compound & symmetry & system & method & remark & result \\
\hline
AcHFI & R3m & - & HSE06+BSE & - & lowest direct exciton binding energy 0.729 eV; lowest optically allowed excitonic transition energy 4.552 eV; n at 589 nm including e–h interaction 2.234 \\
AsPZn & I2_12_12_1, no. 24 & - & PBEsol & - & formation energy per atom -0.09 eV atom⁻¹ \\
Al6BiSbTe4 & P4/mmm & 1 + 1 superlattice & BEEF-vdW & doubtful: it includes the strain energy of another functional's geometry & formation energy per atom -0.05 eV atom⁻¹ \\
scandium sesquiselenide (Sc2Se3) & - & 2D sheet, bilayer, parallel stacking, Se over Se & WC & - & conduction band minimum below the vacuum level 4.95 eV \\
TiCu5 intermetallic & Cmmm, no. 65 & - & r2SCAN+rVV10 & - & formation energy per atom 0.01 eV atom⁻¹ \\
Co4Pt2Cu3Ni3 & Pmm2 & 1 + 1 superlattice & r2SCAN & - & mean density of states in a window of roughly ±0.4 eV centred on E_F 0.896 states/eV per atom; spin polarization near the Fermi level -66.13 %; highest spin magnetic moment among all atomic sites 2.007 Bohr magnetons \\
Ti10VCr & P-62m & 1 + 1 superlattice & LDA & doubtful: it includes the strain energy of another functional's geometry & formation energy per atom 0.18 eV atom⁻¹ \\
damiaoite (In2Pt) & - & - & r2SCAN+SOC & - & formation energy per atom -0.58 eV atom⁻¹ \\
Fe2CoPdNi4 intermetallic & P4/mmm, no. 123 & superlattice, 1/1 stacking & r2SCAN & - & magnetic moment 1.38 Bohr magnetons per atom \\
hafnium palladium silicide HfPdSi & Pnma, no. 62 & - & HSE06 & - & formation energy per atom -1.09 eV atom⁻¹ \\
Cu2MgS2Se2Sn & P2, no. 3 & superlattice, 1/1 stacking & PBEsol & - & mean density of states in a window of roughly ±0.4 eV centred on E_F 0.208 states/eV per atom \\
Pt2Mo-type MoNi2 & Immm, no. 71 & - & r2SCAN & - & formation energy per atom -0.04 eV atom⁻¹ \\
SrMg3Ag2 intermetallic & P6/mmm, no. 191 & - & WC & - & mean density of states in a window of roughly ±0.4 eV centred on E_F 0.525 states/eV per atom \\
lutetium oxide bromide (LuOBr) & - & 2D sheet & HISS+SOC & - & conduction band minimum below the vacuum level 2.79 eV \\
LiCu4In intermetallic & F-43m, no. 216 & - & r2SCAN & - & computed VBM–CBM gap 0.00 eV \\
KRbEu2O4 & P2/m & 1 + 1 superlattice & PBEsol & - & volume per atom 17.1 Å^3/atom \\